Computed values

cubic AlAs [F-43m, No. 216] (constant hydrostatic P = 4 GPa, tension ∥ [100], other σij relaxed, σ and ε referenced to the state under P alone) was studied in DFT-r2SCAN (remark: past the first instability in r2SCAN), where its separation of the aluminum–arsenic neighbours most extended by the load at 27.5% applied tensile strain equals 2.573 Å, its separation of the aluminum–arsenic neighbours most extended by the load at 30% applied tensile strain equals 2.592 Å, its separation of the aluminum–arsenic neighbours most extended by the load at 32.5% applied tensile strain equals 2.606 Å and its separation of the aluminum–arsenic neighbours most extended by the load at 35% applied tensile strain equals 2.617 Å.